Calculated properties

Calculations on Rb2BaNb2O7 (rubidium barium niobium oxide) (No. 12) with HSE06 yield a theoretical least direct gap of 3.53 eV.

Calculations on hilgardite-1A (Ca2B5O9Cl·H2O) with HSE06 yield a theoretical least direct gap of 7.07 eV.

Calculations on ZnBe4S5 (zinc beryllium sulfide) (No. 4) with HSE06 yield a theoretical least direct gap of 4.92 eV, a density of 2.84 g/cm³ and an energy above competing phases of 19 meV/atom.

Calculations on Ca3Cu2S2F4 (No. 139) with HSE06 yield a theoretical least direct gap of 3.05 eV.

With HSE06, we obtain for Rb2(N3)Br (No. 166) a theoretical least direct gap of 5.12 eV.

Calculations on MgInBr3 (magnesium indium bromide) (No. 148) with HSE06 yield a theoretical least direct gap of 3.58 eV.

Calculations on Pb2SnF6 (lead tin fluoride) (No. 11) with HSE06 yield a theoretical least direct gap of 4.82 eV and a theoretical band gap with spin-orbit coupling of 4.15 eV.

With HSE06, we obtain for Na4CuAgAs2 (Pmma) a theoretical least direct gap of 1.26 eV.